According to PET-MAD-S 1.6 (machine-learned potential), Sn incorporated on the Sb sublattice (SnSb) in zinc-blende GaSb in F-43m (sublattice concentration 1/16) has a substitution energy of 0.74 eV. According to r2SCAN+rVV10, Ni substituting for Zn (site 2 of 2) in CdZn2O3 in P21 (1 in 8) (remark: doubtful: it includes the strain energy of another functional's geometry) has a substitution energy of 1.68 eV. At the LDA level, Cu incorporated on the Ge sublattice (CuGe) (site 4 of 6) in Ge6STe5 in P1 (sublattice concentration 1/12) shows a substitution energy of 0.52 eV. According to SevenNet-l3i5 (machine-learned potential), Na substituting for Hf in HfTi2N3 in P-3m1 (1 in 4) has a substitution energy of 2.60 eV. At the PBE+D3(BJ) level, Bi incorporated on the Te sublattice (BiTe) in WMoS3Te in P3m1 (sublattice concentration 1/4) shows a substitution energy of 1.17 eV. At the r2SCAN+rVV10 level, Bi substituting for Sn (next to 6 S) in SnSSe in P3m1 (1 in 8) shows a substitution energy of 1.28 eV. At the r²SCAN level, Sn incorporated on the Sb sublattice (SnSb) in In2AlAs2Sb in P3m1 ((0001) biaxial strain ε∥ = -1.6% (ordered-cell indexing), 1 of 4 sublattice sites) (remark: doubtful: it includes the strain energy of another functional's geometry) shows a substitution energy of 0.57 eV. According to LDA, Se incorporated on the P sublattice (SeP) in Al4P3N in P-43m (sublattice concentration 1/12) (remark: doubtful: it includes the strain energy of another functional's geometry) has a substitution energy of -0.14 eV. According to GGA-PBE, Ti incorporated on the Sb sublattice (TiSb) in NaLiSbNbO6 in R3 (sublattice concentration 1/4) (remark: doubtful) has a substitution energy of -3.30 eV. At the GGA-PBE level, Pb substituting for Zr (site 2 of 2) in HfZr2TiN4 in P2/m (1 in 8) (remark: doubtful: it includes the strain energy of another functional's geometry) shows a substitution energy of 7.48 eV. At the r²SCAN level, Ge incorporated on the N sublattice (GeN) (site 3 of 4) in gallium aluminum nitride Ga3AlN4 in P3m1 (sublattice concentration 1/16) (remark: doubtful: it includes the strain energy of another functional's geometry) shows a substitution energy of 6.01 eV. At the MACE-MPA-0 (machine-learned potential) level, Te incorporated on the I sublattice (TeI) in rock-salt RbI in Fm-3m (sublattice concentration 1/16) shows a substitution energy of 1.78 eV. According to LDA, I incorporated on the S sublattice (IS) (next to 3 Mo) in NbMoS2Se2 in P3m1 (-0.8% (0001) epitaxial strain, dopant fraction 1/8) (remark: doubtful: it includes the strain energy of another functional's geometry) has a substitution energy of 0.74 eV. At the LDA level, As incorporated on the O sublattice (AsO) in hafnium oxide HfO2 in P-3m1 (sublattice concentration 1/18) (remark: doubtful: it includes the strain energy of another functional's geometry) shows a substitution energy of 7.13 eV. At the PET-OMAD-S (machine-learned potential) level, Na substituting for K in KHg2 in Imma (1 in 8) shows a substitution energy of 0.14 eV. At the LDA level, P incorporated on the S sublattice (PS) (site 1 of 5) in Mo4S5Te3 in P3m1 (sublattice concentration 1/20) (remark: doubtful: it includes the strain energy of another functional's geometry) shows a substitution energy of 1.49 eV. According to MACE-MPA-0 (machine-learned potential), B incorporated on the Ga sublattice (BGa) in indium gallium nitride InGaN2 in P3m1 (sublattice concentration 1/9) has a substitution energy of 1.46 eV. According to GGA-PBE, Ta incorporated on the Ge sublattice (TaGe) in GeSSe in P3m1 (sublattice concentration 1/9) (remark: doubtful: it includes the strain energy of another functional's geometry) has a substitution energy of -2.44 eV. According to PET-OMat-S (machine-learned potential), Hg incorporated on the K sublattice (HgK) in parascandolaite (KMgF3) (sublattice concentration 1/7) has a substitution energy of 4.51 eV. According to GGA-PBE, Cl substituting for S in Hf2S in Cmcm (under -0.75% of biaxial strain in the (11-20) plane, 1 in 8) has a substitution energy of 1.82 eV. At the PET-OMat-S (machine-learned potential) level, Ag incorporated on the Pb sublattice (AgPb) (site 1 of 3) in lead germanide PbGe in P3m1 (sublattice concentration 1/12) shows a substitution energy of 0.62 eV. According to PET-OMat-S (machine-learned potential), I substituting for S (next to 1 Cd and 3 Hg) in CdHgS2 in R3m (1 in 14) has a substitution energy of -0.03 eV. At the GGA-PBEsol level, Mn incorporated on the Ni sublattice (MnNi) in Ni-Cu compound NiCu2 in Fm-3m (sublattice concentration 1/8) (remark: doubtful: it includes the strain energy of another functional's geometry) shows a substitution energy of 0.55 eV. At the GGA-PBE level, Ni substituting for Li in NaLiTaNbO6 in R3 (1 in 4) (remark: doubtful) shows a substitution energy of 4.33 eV.